Computed values

When Ti$_{2}$GaN (R$\bar{3}$m) is calculated with PBEsol (remark: without LO-TO splitting), the highest-frequency Γ mode without LO–TO splitting is 615 cm-1.

When HRhS$_{2}$ (Pmn2$_{1}$) (+2% biaxial strain in the (010) plane) is calculated with HSE06+D3 (remark: without LO-TO splitting), the highest-frequency Γ mode without LO–TO splitting is 2676 cm-1.

We ran PBEsol on Si$_{13}$C (I$\bar{4}$m2) (on the lattice of Ge13C) (remark: without LO-TO splitting) and found that its highest-frequency Γ mode without LO–TO splitting is 485 cm-1.

We ran r2SCAN on SrThBr$_{6}$ (R$\bar{3}$) (+1% biaxial strain in the (0001) plane) (remark: without LO-TO splitting) and found that its highest-frequency Γ mode without LO–TO splitting is 186 cm-1.

When Mg$_{3}$Pb$_{3}$Se$_{5}$Te (P3m1) (on the lattice of Mg3Cd3Se5Te) is calculated with PBEsol (remark: without LO-TO splitting), the highest-frequency Γ mode without LO–TO splitting is 328 cm-1.

When In$_{6}$As$_{5}$N (P31m) (-1% biaxial strain in the (10-10) plane) is calculated with CHGNet 0.3.0+D3(BJ) (machine-learned potential) (remark: without LO-TO splitting), the highest-frequency Γ mode without LO–TO splitting is 364 cm-1.

When ordered Ge$_{0.5}$Si$_{2.5}$C (Amm2) (on the lattice of SnSi5C2) is calculated with r2SCAN (remark: without LO-TO splitting), the highest-frequency Γ mode without LO–TO splitting is 734 cm-1.

We ran PBEsol on Mg$_{5}$TiAl$_{2}$ (C222) (remark: without LO-TO splitting) and found that its highest-frequency Γ mode without LO–TO splitting is 299 cm-1.